DFT results

monoclinic InAlO3 (P21/m) / r2SCAN / min. optical phonon freq. at Γ (imag. as negative) 85.50 cm-1
D019 WCo3 (P63/mmc), under biaxial strain of -2% in the (0001) plane / PBEsol+DMFT / largest persistent d-electron local moment in the paramagnet 0.227 μB / largest unscreened (instantaneous) d-shell local moment 1.450 μB / effective mass enhancement 1.495
MgCuGaSe3 (Cm) / PBEsol (remark: without LO-TO splitting) / highest-frequency Γ mode without LO–TO splitting 296 cm-1
orthorhombic Si3C (Pmn21), under biaxial strain of -1% in the (100) plane / AM05 / calculated bandgap energy 0.0 eV
tetragonal WMo8 (I4/mmm), under biaxial strain of +3.6% in the (100) plane / PBEsol / DOS within ~0.2 eV of EF 0.652 states/eV per atom / E_strain 64.61 meV per atom / avg. in-plane stress (+ = tension) 17.56 GPa
tetragonal CsBaBr3 (I4/mcm) / HISS (remark: doubtful) / hole eff. mass (directional harmonic avg.) 1.826 m_e
orthorhombic CoPtGeSi (Pmc21) / MACE-MPA-0 (machine-learned potential) / bulk modulus K 175 GPa
K2MgZnF6 (Fm-3m) / PBEsol / calculated density 3.611 g/cm³ / mean distance to the closest neighbouring atom 2.162 Å / lattice parameter along the a axis 8.034 Å / mean interatomic distance between zinc and its 6 nearest neighbouring atoms 2.030 Å / mean interatomic distance between magnesium and its 6 nearest neighbouring atoms 1.986 Å
CdHgS2 (P-4m2) / HSE06 (remark: without LO-TO splitting) / highest-frequency Γ mode without LO–TO splitting 284 cm-1
tetragonal Sn2PbSi (I-42d) / r2SCAN / formation energy 0.2 eV atom⁻¹
cubic TiCo7 (Fm-3m) / r2SCAN (remark: doubtful) / DOS within ~0.2 eV of EF 0.509 states/eV per atom / spin polarization near the Fermi level -68.22 % / maximum local spin moment 2.023 μB
hexagonal SrPdAs (P63/mmc) / HSE06 / formation energy -1.1 eV atom⁻¹